Compound & Space group & measured & Functional & B0 [GPa] \\
\hline
Ni2Si & Pnma & bulk modulus = 147 GPa (Pbnm, third-order Birch-Murnaghan fit to 75 GPa, X-ray diffraction) & revPBE & 181 \\
InVO4 & Cmcm & bulk modulus = 69 GPa (CrVO4-type) & PET-OMat, Reuss's bound at 300 K, on a structure that the potential relaxed and DFT didn't & 70 \\